Simulation summary

MeOH adsorbed on α-cristobalite SiO2(101) with 2.4 OSiMe3 and 2.4 OH per nm², coverage 0.61 per nm², intact
functional: ωB97M-V//r2SCAN+rVV10
remark: not checked against measurements; one of several forms of this termination
adsorbate binding energy Eb (more negative = stronger binding): -0.76 eV

Ca and Ta co-doped wurtzite GaN (33.3% and 16.7% of cation sites, respectively), stress-free, one quasi-random Ga24Ca16Ta8N48 cell
functional: HSE06 hybrid DFT
remark: not checked against measurements
cell length a: 3.468 Å
cell length c: 5.405 Å